Computed values

AlBa$_{2}$InO$_{5}$ [Fmm2] by PBEsol+D3 (remark: doubtful: the cell and its end members may not have kept one structure) -> enthalpy of mixing ΔH$_{mix}$ from the I$\bar{4}$2m end members Ba$_{2}$In$_{2}$O$_{5}$ and Ba$_{2}$Al$_{2}$O$_{5}$ -1.650 meV/atom